Calculated properties

crystal  symmetry  system  theory  result
TiPd2  I4/mmm, tetragonal  Pb_Pd, 1 of 18 replaced  r2SCAN  lattice parameter a 3.282 Å; c lattice constant 8.658 Å; ⟨dNN⟩ (dopant site, 14-fold coordination) 2.956 Å; volume change per atom 2.093 %
Heusler MnCo2Sn  -  Ni_Co, 1 of 16 replaced  PBEsol  lattice parameter a 5.909 Å; ⟨dNN⟩ (dopant site, 8-fold coordination) 2.576 Å; volume change per atom 0.462 %
Ti6NbMoC4  R3m, rhombohedral  Pb_Ti (site 1 of 2), 1 of 12 replaced  r2SCAN  lattice parameter a 6.162 Å; c lattice constant 14.92 Å; ⟨dNN⟩ (dopant site, 3-fold coordination) 2.671 Å; volume change per atom 3.175 %
Fe3Al  Fm-3m, cubic  Co_Fe (next to 8 Fe), 1 of 24 replaced  r2SCAN  lattice parameter a 5.782 Å; ⟨dNN⟩ (dopant site, 8-fold coordination) 2.472 Å; volume change per atom -0.196 %